## gaseous CoCl2(NMe3), name: dichloro(trimethylamine)cobalt
ωB97X-D3(BJ) results
shortest centre–ligand Co–Cl bond distance: 2.156 Å
maximum centre-to-ligand Co–Cl distance: 2.172 Å
distance between Co and N: 2.080 Å
angle between two Co–Cl bonds: 146 degrees
minimum bond angle θ(Cl–Co–N): 104 degrees
∠(Cl–Co–N)_max: 110 degrees

## gaseous CoCl2(NMe3)⁺, quintet, in loosely held pieces, cation of: dichloro(trimethylamine)cobalt
ωB97X-D3(BJ) results
remark: a ground state's spin is unsure
shortest Co–Cl distance: 2.096 Å
distance between Co and N: 3.926 Å